First-principles data

- 2H-WS₂, Ge substituting for S (Ge_{S}): DFT-HSE06 distance between Ge and its nearest neighbor W in the 0 charge state 2.53 angstrom, magnitude of the Ge displacement from its lattice site for defect charge 0 0.28 angstrom, distance between Ge and its nearest neighbor W in the -1 charge state 2.52 angstrom, magnitude of the Ge displacement from its lattice site for defect charge -1 0.19 angstrom